Calculated properties

r²SCAN predicts that V6MoAl (space group Amm2, orthorhombic) has an elastic constant (C11) of 271 GPa, an elastic constant (C12) of 151 GPa, an elastic constant (C13) of 156 GPa, an elastic constant (C22) of 278 GPa, an elastic constant (C23) of 144 GPa and an elastic constant (C33) of 272 GPa.

r²SCAN gives Mg2Rh5Si2Sb (space group P4/mbm) an elastic constant (C11) of 244 GPa, an elastic constant (C12) of 95.3 GPa, an elastic constant (C13) of 135 GPa, an elastic constant (C33) of 290 GPa, an elastic constant (C44) of 79.2 GPa and an elastic constant (C66) of 87.5 GPa.

r²SCAN predicts that Sc3Ir7P4 (space group C2/m, monoclinic) has an elastic constant (C46) of -11.0 GPa.

r²SCAN predicts that ScMo2Al4 (space group I4/mmm, tetragonal) has an elastic constant (C11) of 257 GPa, an elastic constant (C12) of 106 GPa, an elastic constant (C13) of 64.5 GPa, an elastic constant (C33) of 329 GPa, an elastic constant (C44) of 80.5 GPa and an elastic constant (C66) of 123 GPa.

r²SCAN gives SrLa2O4 (space group Pnma) an elastic constant (C44) of 51.2 GPa, an elastic constant (C55) of 43.9 GPa and an elastic constant (C66) of 41.7 GPa.

r²SCAN predicts that La2Pd4ZnGe3 (space group P-4m2, tetragonal) has an elastic constant (C11) of 173 GPa, an elastic constant (C12) of 57.9 GPa, an elastic constant (C13) of 107 GPa, an elastic constant (C33) of 149 GPa, an elastic constant (C44) of 40.1 GPa and an elastic constant (C66) of 11.1 GPa.

r²SCAN gives ErNiAl (space group P-62m, hexagonal) an elastic constant (C11) of 145 GPa, an elastic constant (C12) of 69.5 GPa, an elastic constant (C13) of 97.1 GPa, an elastic constant (C33) of 126 GPa and an elastic constant (C44) of 65.5 GPa.

r²SCAN predicts that NiRuZnAl (space group Pmmm) has an elastic constant (C44) of 78.7 GPa, an elastic constant (C55) of 143 GPa and an elastic constant (C66) of 134 GPa.

r²SCAN gives Sc8Ni2Ag (space group C2/m) an elastic constant (C44) of 33.5 GPa, an elastic constant (C55) of 27.2 GPa, an elastic constant (C66) of 17.0 GPa, an elastic constant (C15) of -4.2 GPa, an elastic constant (C25) of 6.8 GPa and an elastic constant (C35) of 3.5 GPa.

r²SCAN gives RuW2Se4 (space group P-1, triclinic) an elastic constant (C44) of 21.2 GPa, an elastic constant (C55) of 19.0 GPa, an elastic constant (C66) of 23.9 GPa, an elastic constant (C14) of 3.0 GPa, an elastic constant (C15) of -3.2 GPa and an elastic constant (C16) of 0.5 GPa.

r2SCAN+rVV10 predicts that ordered Cs0.375Rb0.625H (space group R-3m, rhombohedral) has an elastic constant (C11) of 21.9 GPa, an elastic constant (C12) of 5.6 GPa, an elastic constant (C13) of 8.1 GPa, an elastic constant (C33) of 19.8 GPa, an elastic constant (C44) of 10.9 GPa and an elastic constant (C14) of -3.7 GPa.

r2SCAN+rVV10 predicts that ZnIn2SeS3 (space group P2/m, monoclinic) has an elastic constant (C11) of 105 GPa, an elastic constant (C12) of 44.0 GPa, an elastic constant (C13) of 22.1 GPa, an elastic constant (C22) of 103 GPa, an elastic constant (C23) of 22.1 GPa and an elastic constant (C33) of 51.5 GPa.

r2SCAN+rVV10 gives cyanuric chloride (space group C2/c, monoclinic) an elastic constant (C44) of 1.7 GPa, an elastic constant (C55) of 3.4 GPa, an elastic constant (C66) of 15.1 GPa, an elastic constant (C15) of 1.3 GPa, an elastic constant (C25) of -0.8 GPa and an elastic constant (C35) of 0.5 GPa.

r²SCAN gives Sr2CoPdN (space group P4/mmm, tetragonal) an elastic constant (C11) of 122 GPa, an elastic constant (C12) of 34.3 GPa, an elastic constant (C13) of 28.5 GPa, an elastic constant (C33) of 231 GPa, an elastic constant (C44) of 21.8 GPa and an elastic constant (C66) of 33.5 GPa.

r²SCAN predicts that HfTiAs (space group I4/mmm) has an elastic constant (C11) of 223 GPa, an elastic constant (C12) of 131 GPa, an elastic constant (C13) of 94.9 GPa, an elastic constant (C33) of 278 GPa, an elastic constant (C44) of 69.2 GPa and an elastic constant (C66) of 138 GPa.

r²SCAN predicts that K2CdP2O7 (space group C2/c, monoclinic) has an elastic constant (C46) of -0.6 GPa.

r²SCAN gives PdPt2Zn3 (space group P4/mmm, tetragonal) an elastic constant (C11) of 302 GPa, an elastic constant (C12) of 107 GPa, an elastic constant (C13) of 158 GPa, an elastic constant (C33) of 220 GPa, an elastic constant (C44) of 87.5 GPa and an elastic constant (C66) of 62.4 GPa.

r²SCAN gives Ca3C3Se (space group P1) an elastic constant (C44) of 64.8 GPa, an elastic constant (C55) of 28.1 GPa, an elastic constant (C66) of 7.6 GPa, an elastic constant (C14) of 0.4 GPa, an elastic constant (C15) of -9.7 GPa and an elastic constant (C16) of -10.8 GPa.

r2SCAN+U gives Ca2NiTeO6 (space group P2_1/c, monoclinic) an elastic constant (C44) of 94.5 GPa, an elastic constant (C55) of 75.8 GPa, an elastic constant (C66) of 64.5 GPa, an elastic constant (C15) of 3.1 GPa, an elastic constant (C25) of -3.4 GPa and an elastic constant (C35) of 7.9 GPa.

r²SCAN predicts that NiAsSe (space group P2_13, cubic) has an elastic constant (C11) of 207 GPa, an elastic constant (C12) of 60.3 GPa and an elastic constant (C44) of 54.3 GPa.

r²SCAN gives AgMn(SeO4)2 (space group P-1, triclinic) an elastic constant (C45) of 0.9 GPa, an elastic constant (C46) of -2.7 GPa and an elastic constant (C56) of 4.6 GPa.

r2SCAN+rVV10 gives ZrTeSeS (space group P21/m) an elastic constant (C46) of 2.1 GPa.

r2SCAN+rVV10 gives C5H9CdClN2S3 (space group P-1, triclinic) an elastic constant (C45) of -0.2 GPa, an elastic constant (C46) of -0.1 GPa and an elastic constant (C56) of -0.1 GPa.

r²SCAN predicts that BaGa2Si2O8 (space group C2/c, monoclinic) has an elastic constant (C11) of 140 GPa, an elastic constant (C12) of 42.8 GPa, an elastic constant (C13) of 66.9 GPa, an elastic constant (C22) of 165 GPa, an elastic constant (C23) of 55.3 GPa and an elastic constant (C33) of 116 GPa.